First-principles data

With DFT-r2SCAN, we obtain for B6HgMg3O13 in Cm a cell volume per atom of 9 Å3/atom.
With DFT-r2SCAN, we obtain for Sn4B2O11 in P-1 a net magnetization of 0.0 μB per atom.
Calculations on Ru3W in P-6m2 with DFT-r2SCAN yield a modulus of rigidity (G) of 145 GPa and a Young's modulus E of 379 GPa.
Calculations on a (110)-oriented surface of hafnium diantimonide in P4/nmm with r2SCAN+rVV10 yield a surface energy of 0.8 J/m².
With DFT-HSE06, we obtain for Al3Gd4O16Ta2Tl in C2/c a theoretical E_g of 4.2 eV.
With DFT-r2SCAN, we obtain for AgAsS in Pnma a modulus of rigidity (G) of 13 GPa and a Young's modulus E of 36 GPa.
Calculations on ordered In0.5Al0.5F3 in R-3 with r2SCAN+rVV10 yield a heat of formation of -3.4 eV atom⁻¹.
Calculations on the (001) surface of Rh2InSn3 in Fmm2 (sites: 2) with the study of adsorption in the RPA (on RPBE's orbitals and structures) yield an E_top − E_other for CO (RPA, most favorable other site) of -0.14 eV.